First-principles data

BaCaRu2O6 (space group P4/mmm), at 10 GPa
functional: GGA-PBEsol
average volume per atom: 11.5 Å³/atom